{"formula": "SbMnO3", "sg": "P63/mmc", "xc": "DFT-PBEsol", "magnetic moment [μB per atom]": 0.80}
{"formula": "tetragonal CaMnO3", "xc": "vdW-DF-cx", "magnetic moment [μB per atom]": 0.00}
{"formula": "Fe3PtCo2", "sg": "P4/mmm", "xc": "DFT-PBE", "magnetic moment [μB per atom]": 2.02}
{"formula": "VWN2Se2", "sg": "P4/mmm, no. 123", "case": "-1.5% isotropic strain within the (001) plane", "xc": "r2SCAN+rVV10", "magnetic moment [μB per atom]": 0.30}
{"formula": "La2Mn3Ir3Ge4", "sg": "P2/m", "case": "+0.75% biaxial strain in the (001) plane", "xc": "DFT-r2SCAN", "magnetic moment [μB per atom]": 0.72}
{"formula": "Fe2CoPt", "sg": "Pmmm", "case": "on the lattice of Fe2CoNi", "xc": "DFT-PBE", "magnetic moment [μB per atom]": 1.31}
{"formula": "CoO", "sg": "P4_2/mmc, no. 131", "xc": "RPBE+U", "magnetic moment [μB per atom]": 1.49}
{"formula": "Mn2CoGaN", "sg": "P4/mmm, no. 123", "case": "strained +4.5% in shear between [100] and [001]", "xc": "DFT-PBE", "magnetic moment [μB per atom]": 0.57}